Q: What does DD-PBE0 give for nitrogen incorporated in place of oxygen in an amorphous oxide of In, Ga and Zn in the atomic ratio 1:4:1 (O position with first-shell Ga at 1.81, 1.87 Å and Zn at 1.94 Å in the undefected host, EF at the CB minimum, (1/2)N₂ and (1/2)O₂ as energy references) (remark: a learned potential made the glass; not checked against measurements, and a related check on crystals missed; one site in one model)?
A: The formation energy in charge state +1 is 6.44 eV and the formation energy in charge state -1 is 3.18 eV.

Task: estimate the B2GP-PLYP-D3(BJ)//ωB97X-D3(BJ) result for the gas-phase dissociative electron attachment e⁻ + MeCHO → CH3CO + H⁻ (parent molecule: acetaldehyde) (remark: not checked against measurements).
Answer: Eth (thermochemical, 0 K) 3.16 eV

Task: estimate the DFT (r2SCAN) result for a Zn atom (with a share of the trapped electrons; neighbours O at 1.95, 2.03 and 2.03 Å; nearest metal Zn at 2.40 Å; 1.72 Å from the defect) at an O vacancy (charge 0; the missing O was bonded to 1 In, 1 Ga and 2 Zn; nearest metals Zn at 1.6 Å, Zn at 1.7 Å, In at 2.1 Å, Ga at 2.9 Å and Ga at 3.7 Å) in amorphous In-Ga-Zn-O (In:Ga:Zn = 1:1:2) (remark: not checked against measurements; a learned potential made the glass; includes a lasting rearrangement of the glass; with the core hole its sign may differ).
Answer: initial-state chemical shift of the Zn 1s binding energy from its mean in the defect-free film 0.34 eV and initial-state Zn 1s core-level shift (CLS) from the same atom's binding energy in the pristine structure 0.39 eV

Task: estimate the r²SCAN+rVV10 result for the reaction SiCl2* → SiCl* + Cl* (decomposition of an adsorbed fragment; the group's Cl moves to a surface Ge atom that is bonded to its site) bridging neighbouring atoms of two dimers in one row (Si and Si) on otherwise clean Si₀.₅Ge₀.₅(001)(2×1) of an unrelaxed epilayer lattice-locked to silicon, −2.0% biaxial strain (2.36 nm² surface cell) (remark: one random arrangement of the alloy; the reference surface relaxed to a lower form).
Answer: zero-point correction to the activation barrier -0.02 eV and zero-point correction to ΔE_rxn -0.01 eV

Task: estimate the ωB97M-V/SMD//B3LYP-D4 result for the sixth transition state in the aqueous cleavage of the Si-N bond of Si(NH2)3-N(SiH3)2 (a cluster model of silicon nitride) by H3PO4 (3 further explicit waters, etchant at 1 mol/L, associative path; at this point: Si-N breaks).
Answer: WBI(Si–N_leaving) 0.16, IAO partial charge of the central Si 1.78 e and net atomic charge of the leaving N from IAO population analysis -1.15 e

Q: What does RPBE//rev-vdW-DF2 give for the reaction PH3* → PH2* + H* on Al/Ni-terminated NiAl(110) (remark: not checked against measurements)?
A: The ΔEr (each adsorbed species calculated separately) is -0.19 eV.

Task: estimate the r²SCAN with semicore states result for an O atom (bonded to 2 In and 1 Zn at 1.90 to 2.15 Å) in amorphous In-Ga-Zn-O (In:Ga:Zn = 3:1:1) (quenched sample no. 4, free of defects) (remark: such values missed their lab check; a learned potential made the glass).
Answer: electric quadrupole coupling constant C_Q of the O-17 nucleus 4.79 MHz

Task: estimate the r²SCAN-D4/SMD//B3LYP-D4 result for aqueous-phase Si–Ge bond scission by HF₂⁻ in the Si(OSiH₃)₂(GeH₃)-GeH₃ model cluster for SiGe under native oxide (3 additional explicit water molecules, 1 M etchant, associative mechanism) (remark: this method missed its lab check; ωB97M-V's barriers for Ge and SiGe are far above those from measured etch rates).
Answer: ΔG‡(25 °C, largest rise from reactants or any earlier minimum) 42.9 kJ/mol and log10 of the Eyring rate constant per bond (s⁻¹) at 25 °C and 1 M etchant 5.3

Q: What does RPBE//rev-vdW-DF2 give for the reaction Ir(C2H4)* → Ir* + C2H4* on Ir(111) precovered with 3.9 CO per nm² (surface cell area 1.03 nm²) (remark: the clean surface was searched harder than the layer; DFT didn't follow the whole path)?
A: The change in apparent activation energy relative to the clean surface, both measured from the gas phase is 0.68 eV.

Q: What does ωB97M-V//ωB97X-D3(BJ) give for the gas-phase dissociation GaCpMe⁺ → GaMe + Cp⁺ (remark: not checked against measurements)?
A: The E_diss at 0 K is 4.16 eV.

Q: What does transition-state theory on r²SCAN+rVV10 give for the reaction PH3 → PH2* + H* (with the H going to the surface's O, opening one of the surface's Si-O bonds) on methylated amorphous SiO₂ with 2.8 Si-CH₃/nm² and 1.4 OH/nm² (model of SiOCH) (10 Pa gas pressure, 1.45 nm² cell) (remark: this method missed its lab check on sticking probabilities; a lower path may exist; one patch of a glass that a learned potential made; the slab may have a lower form; with estimated vibrations)?
A: The log₁₀ of the Arrhenius prefactor for the surface reaction starting from the adsorbed state, in s⁻¹, at 250 °C is 11.3 and the log10(k/s⁻¹) from the adsorbed state at 250 °C is -15.6.

Task: estimate the PBE0-D3(BJ) result for the gas-phase reaction Hf(OEt)4 → HfH(OEt)3 + MeCHO (remark: not checked against measurements).
Answer: reaction enthalpy at 298 K 225.4 kJ/mol and ΔrS(298 K, 1 bar) 160 J/(mol K)

Task: estimate the scalar-relativistic r²SCAN result for a neutral Mg atom interacting with a neutral Bi atom in vacuum (in the lowest electronic state located).
Answer: energy separation of the two lowest-lying electronic configurations found at an internuclear distance of 2.4 Å 0.17 eV and energy separation of the two lowest-lying electronic configurations found at an internuclear distance of 2.6 Å 0.18 eV

Task: estimate the DFT-PBEsol result for layered hexagonal (held flat) AlN with Sc on 41.7% of the cation sites (clamped to the wurtzite phase's (0001) plane at 0% biaxial strain, one quasi-random Al28Sc20N48 cell) (remark: the same calculation in HSE06 missed its lab check).
Answer: calculated Eg (counting any defect levels) 1.12 eV

Task: estimate the hybrid DFT (HSE06) result for the point defect Wᵢ in ordered Sc₀.₁₂₅Al₀.₈₇₅N (#8) (ordered alloy, chemical potentials referenced to the elemental phases) (remark: a lower state may be missing; an unsure finite-size correction; a hybrid suits this metal reservoir poorly; not checked against measurements).
Answer: E_f(q = +6, EF = E_VBM) -2.39 eV

Task: estimate the r²SCAN+rVV10 result for W3 cluster on Cu(100) (without surface reaction) (remark: this method missed its lab check).
Answer: energy of the heaped or upright form less the flat-lying form 1.77 eV

Task: estimate the DFT-PBEsol result for La-doped wurtzite Al₀.₆₇Sc₀.₃₃N with La on 2.08% of cation sites (unstressed, one Al₃₁Sc₁₆LaN₄₈ SQS, uniform polarity inversion across the flat-layer hexagonal state) (remark: the same calculation in r2SCAN+rVV10 missed its lab check; real films switch at far lower fields).
Answer: intrinsic switching field from the maximum slope of the energy path, forward 10.7 MV/cm and homogeneous-switching coercive field from the path's steepest slope, backward 11.0 MV/cm

Task: estimate the r²SCAN+rVV10//rev-vdW-DF2 result for the reaction CH2C* + O* → CHC* + OH* on Rh(211) (remark: the same calculation in rev-vdW-DF2 missed its lab check; the slab's lower magnetic state isn't used).
Answer: E_act vs. separately adsorbed reactants 1.24 eV

Task: estimate the transition-state theory on r²SCAN+rVV10 result for the reaction O-AlMe2* + H2O → O-AlMe(OH)* + CH4 (co-reactant's ligand exchange; following O-H* + AlMe3 → O-AlMe2* + CH4; the grafted Al is bonded to one O and one OH of the surface) on hydroxylated α-Al2O3(0001), with 15.3 bridging OH per nm² (1.37 nm² cell) (remark: this method missed its lab check on barriers).
Answer: log10 of the rate constant in s⁻¹ from the adsorbed state at 300 °C 7.9 and log10 of the rate constant in s⁻¹ from the adsorbed state at 400 °C 8.5

Task: estimate the r²SCAN+rVV10 result for the etch step (*Si)SiHCl2 → *SiCl + SiHCl(g) (SiHCl leaving) on Si(111) with a single hydrogen atom chemisorbed on each first-layer silicon atom (1.15 nm² surface cell).
Answer: final-state length of the newly formed Si–Cl bond 2.09 Å

Task: estimate the DFT (r2SCAN) result for a Ga atom (with a share of the trapped electrons; neighbours O at 1.84, 1.94 and 2.07 Å; nearest metal Ga at 2.45 Å; 1.44 Å from the defect) at an O vacancy (charge 0; the missing O was bonded to 1 In and 2 Ga; nearest metals Ga at 1.4 Å, Ga at 1.6 Å, In at 2.6 Å, In at 3.8 Å and In at 3.9 Å) in amorphous oxide of In and Ga in the atomic ratio 1:1 (remark: such values missed their lab check; a learned potential made the glass).
Answer: C_Q (e²qQ/h) of ⁷¹Ga -38.7 MHz and asymmetry parameter of the nuclear quadrupole interaction 0.59

Task: estimate the scalar-relativistic r²SCAN result for an isolated pair of neutral Xe and Re atoms (lowest electronic state found, relative to the separate atoms) (remark: not checked against measurements; lacks spin-orbit coupling, which matters here).
Answer: two-body interaction energy at 2 Å separation 6.590 eV, two-body interaction energy at 2.2 Å separation 3.251 eV, two-body interaction energy at 2.4 Å separation 1.654 eV, two-body interaction energy at 2.6 Å separation 0.899 eV, two-body interaction energy at 2.8 Å separation 0.515 eV and two-body interaction energy at 3 Å separation 0.301 eV

Q: What does transition-state theory on rev-vdW-DF2//r²SCAN+rVV10 give for the reaction Ru(tmm)(CO)3 → Ru(tmm)(CO)2* + CO* (Ru(tmm)(CO)3 = tricarbonyl(trimethylenemethane)ruthenium) at a full inhibitor layer of aniline (bound by aniline → C6H6N* + ½ H2; 4.5 per nm²) on bare TiN(100) (1.78 nm² cell, gas at 10 Pa) (remark: not checked against measurements; from a constrained structure, not a true saddle; its electronic state is in doubt; the final products' energy is unknown; the inhibitors move aside, over an unknown barrier; with estimated vibrations)?
A: The log10 of the net rate per site in s⁻¹ at 150 °C, for this reaction in the absence of competing ones is -57.8, the log10 of the net rate per site in s⁻¹ at 250 °C, for this reaction in the absence of competing ones is -47.2 and the log10 of the net rate per site in s⁻¹ at 350 °C, for this reaction in the absence of competing ones is -40.0.

Q: What does HSE06 on r²SCAN geometries give for an O atom (bonded to 1 In and 3 Zn; 2.71 Å from the defect) at an O vacancy holding one H (charge -1; as H on metal; the missing O was bonded to 1 In, 1 Ga and 2 Zn; nearest metals Zn at 1.8 Å, In at 2.0 Å, Ga at 2.2 Å, Zn at 2.3 Å and In at 3.4 Å) in melt-quenched amorphous InGaZnO₄ (quench rate 270 K/ps) (remark: such values missed their lab check; a learned potential made the glass; it may ionize in a larger cell; metals trap two of the electrons, and in HSE06 such forms are almost never as stable as charge +1; includes a lasting rearrangement of the glass)?
A: The electric quadrupole coupling constant C_Q of the O-17 nucleus is 1.88 MHz.